Calculated properties

According to rev-vdW-DF2, Al(CH3)3F/Ru(0001) (remark: a bond is so stretched that an adsorbate may be little more than its pieces; a pose with a barely broken bond is lower; some starts fell apart, so it may be short-lived) has a minimum bond length from adsorbed-species aluminum to surface ruthenium of 2.56 Å, a minimum bond length from adsorbed-species carbon to surface ruthenium of 2.20 Å, a minimum bond length from adsorbed-species hydrogen to surface ruthenium of 1.88 Å, a minimum bond length from adsorbed-species fluorine to surface ruthenium of 2.32 Å, an intra-adsorbate Al–C bond length of 1.96 Å and an intra-adsorbate C–H bond length of 1.18 Å.
According to rev-vdW-DF2, Al(CH3)ClF on Al-terminated RuAl(100) has a minimum bond length from adsorbed-species aluminum to surface ruthenium of 2.57 Å, a shortest Al-Al bond length at the adsorbate/surface interface of 2.70 Å, a minimum bond length from adsorbed-species chlorine to surface aluminum of 2.41 Å, a minimum bond length from adsorbed-species fluorine to surface aluminum of 1.87 Å, an intra-adsorbate Al–C bond length of 1.97 Å and an intra-adsorbate C–H bond length of 1.10 Å.